| Formula | Case | Theory | Remark | Vertical ionization energy from occupied level 2 (counted from the HOMO, degenerate levels as one) [eV] | Vertical ionization energy from occupied level 3 (counted from the HOMO, degenerate levels as one) [eV] | Vertical ionization energy from occupied level 4 (counted from the HOMO, degenerate levels as one) [eV] | Vertical ionization energy from occupied level 5 (counted from the HOMO, degenerate levels as one) [eV] | Vertical ionization energy from occupied level 6 (counted from the HOMO, degenerate levels as one) [eV] | Vertical ionization energy from occupied level 7 (counted from the HOMO, degenerate levels as one) [eV] |
|---|---|---|---|---|---|---|---|---|---|
| gaseous In(OH)(Me-amd)2 | name: bis(N,N'-dimethylacetamidinato)(hydroxo)indium | G0W0@ωB97X-D3(BJ)//ωB97X-D3(BJ) | not checked against measurements | 9.6 | 9.8 | 10.1 | 11.0 | 11.5 | 11.9 |
| gaseous SbOCl3 | name: trichlorooxoantimony | G0W0@ωB97X-D3(BJ)//ωB97X-D3(BJ) | not checked against measurements | 12.6 | 12.9 | 13.5 | 14.3 | 15.3 | 19.0 |
| gaseous In(NHMe)3 | name: tris(methylamido)indium | G0W0@ωB97X-D3(BJ)//ωB97X-D3(BJ) | not checked against measurements | 9.2 | 11.1 | 12.9 | 13.8 | 14.5 | 14.6 |
| gaseous TeMe(SiH3) | name: methyl(silyl)tellurium | G0W0@ωB97X-D3(BJ)//ωB97X-D3(BJ) | not checked against measurements | 10.2 | 11.3 | 12.8 | 14.8 | 17.2 | 19.3 |
| gaseous AlCl3(PH3) | name: trichloro(phosphine)aluminium | G0W0@ωB97X-D3(BJ)//ωB97X-D3(BJ) | not checked against measurements | 11.7 | 12.0 | 13.2 | 13.4 | 15.5 | 15.9 |
| gaseous ZnCl2(NCMe) | name: (acetonitrile)dichlorozinc | G0W0@ωB97X-D3(BJ)//ωB97X-D3(BJ) | not checked against measurements | 11.0 | 11.6 | 12.3 | 14.3 | 16.0 | 17.4 |
| gaseous GaH2(OSiMe3) | name: dihydrido(trimethylsiloxo)gallium | G0W0@ωB97X-D3(BJ)//ωB97X-D3(BJ) | not checked against measurements | 11.3 | 12.1 | 12.6 | 13.5 | 13.9 | 14.4 |